First-principles data

At the LDA level, C substituting for N in a sheet of TiNI (1 in 8) shows a theoretical E_gap (HOMO-LUMO) of 0.000 eV.
At the PBEsol level, neutral Li at an interstitial site (Li_{i}) in tetragonal sodium ferrite (NaFeO2) (P4_12_12, #92) (periodic cell with 32 atoms) shows a theoretical E_gap (HOMO-LUMO) of 0.000 eV.
At the LAK level, a Sb substitutional on Mg (Sb_{Mg}) (next to 3 S and 1 Se) in rhombohedral ordered MgS0.5Se0.5 (R3m, #160) (sublattice concentration 1/14) shows a theoretical E_gap (HOMO-LUMO) of 1.314 eV.
According to optB88-vdW, Hf3TiSe8 (P2/m) has a theoretical E_gap (HOMO-LUMO) of 0.098 eV.
At the B3LYP level, an In substitutional on Sn (In_{Sn}) in tetragonal SnLiKN2 (P-4m2, #115) (16.7% In doping) shows a theoretical E_gap (HOMO-LUMO) of 0.936 eV, a net spin magnetic moment per cell of 1 μB and a largest atomic spin magnetic moment of 0.167 μB.
According to PBE+D3(BJ), an I substitutional on Se (I_{Se}) (site 2 of 5) in monoclinic ordered Hf0.75Zr0.25Se1.25Te0.75 (Pm, #6) (sublattice concentration 1/10) has a theoretical E_gap (HOMO-LUMO) of 0.000 eV.
At the WC level, Ru2GeSi (P21) shows a theoretical E_gap (HOMO-LUMO) of 0.145 eV.
At the HSEsol level, trigonal Hg2Cd4STe5 (P3m1, #156) shows a theoretical E_gap (HOMO-LUMO) of 0.181 eV.
At the HSE03 level, Ti substituting for Al (site 3 of 6) in GaAl6P7 (Cm) (1 in 18) shows a theoretical E_gap (HOMO-LUMO) of 1.589 eV, a net spin magnetic moment per cell of 1 μB and a largest atomic spin magnetic moment of 0.828 μB.
At the optB88-vdW level, a neutral P-on-Al antisite (next to 4 P) in B3Al3P5As (Pmm2) (24-atom cell) shows a theoretical E_gap (HOMO-LUMO) of 0.000 eV.
At the PBEsol level, a neutral vacancy on the W sublattice (V_{W}) (site 2 of 3) in tetragonal ordered W0.75Mo0.25O3 (P4, #75) (periodic cell with 32 atoms) shows a theoretical E_gap (HOMO-LUMO) of 0.000 eV.
According to PBE0@PBE, a C substitutional on N (C_{N}) (site 2 of 4) in monoclinic ordered Ge1.5Si1.5N4 (C2, #5) (sublattice concentration 1/16) has a theoretical E_gap (HOMO-LUMO) of 2.950 eV, a net spin magnetic moment per cell of 1 μB and a largest atomic spin magnetic moment of 0.225 μB.
According to HSE06, trigonal ordered MoS0.75SeTe0.25 (P3m1, #156) has a theoretical E_gap (HOMO-LUMO) of 0.146 eV.
According to PBE, a neutral vacancy on the Si sublattice (V_{Si}) in orthorhombic ordered Ge0.8Si0.2 (Imm2, #44) (periodic cell with 30 atoms) has a theoretical E_gap (HOMO-LUMO) of 0.000 eV.
According to PBE, trigonal Al2NP (P3m1, #156) ((0001) biaxial strain ε∥ = -0.5%, ordered-cell indexing) has a theoretical E_gap (HOMO-LUMO) of 0.000 eV.
According to HSE06, a neutral In-on-Al antisite in InGaAl2N4 (P-42m) (32-atom cell) (remark: doubtful) has a theoretical E_gap (HOMO-LUMO) of 2.896 eV.
At the PBEsol level, a neutral Te-on-S antisite defect (Te_{S}) (site 1 of 3) in a sheet of ordered HfTe1.5S1.5 (32-atom simulation cell, biaxially strained in-plane by +1%) shows a theoretical E_gap (HOMO-LUMO) of 0.000 eV.
At the PBEsol level, triclinic Ga2In4P3As3 (P1, #1) shows a theoretical E_gap (HOMO-LUMO) of 0.043 eV.
According to PBE, a neutral Li interstitial in Ge5Si (P63mc) (48-atom cell) has a theoretical E_gap (HOMO-LUMO) of 0.000 eV.
According to PBEsol, Sn substituting for Ti in HfTiS4 (P-3m1) (1 in 4) has a theoretical E_gap (HOMO-LUMO) of 0.000 eV.
According to rev-vdW-DF2, a neutral Mo-on-Te antisite defect (Mo_{Te}) (next to 3 Mo) in trigonal ordered W0.5Mo0.5STe (P3m1, #156) (periodic cell with 24 atoms) has a theoretical E_gap (HOMO-LUMO) of 0.086 eV.
According to SCAN, a Sn substitutional on B (Sn_{B}) (4-fold site) in rhombohedral InB2P3 (R3, #146) (25% Sn doping) has a theoretical E_gap (HOMO-LUMO) of 0.000 eV.
According to LDA, a Se substitutional on N (Se_{N}) (next to 1 Ga and 3 In) in rhombohedral ordered In0.5Ga0.5N (R3m, #160) (sublattice concentration 1/14) has a theoretical E_gap (HOMO-LUMO) of 0.000 eV.
According to PBEsol, a neutral Na-on-Sb antisite defect (Na_{Sb}) (site 2 of 2) in monoclinic NaSb (P2_1/c, #14) (periodic cell with 32 atoms) has a theoretical E_gap (HOMO-LUMO) of 0.156 eV.